Calculations on hexagonal CeCuCd [P-62m] with HSE12s (remark: doubtful) yield a net spin moment of 0.43 Bohr magnetons per atom.
With GGA-PBEsol, we obtain for cubic Rh4Co4Hg4Al3Ga [P-43m] (at 1.5 GPa) a net spin moment of 0.05 Bohr magnetons per atom.